Ga$_4$Mg$_3$Ca (P4/mmm) / r2SCAN / unscreened plasma energy of the conduction electrons: 6.58 eV / minimum unscreened ħω_p over polarizations: 6.12 eV / lowest plasmon energy: 12.89 eV / localized surface plasmon resonance quality factor −ε$_1$/ε$_2$ at 633 nm: 2.5 / percentage of solar radiation absorbed by an opaque slab: 17 % / visible transmittance T$_{vis}$ at a film thickness of 10 nm: 31 %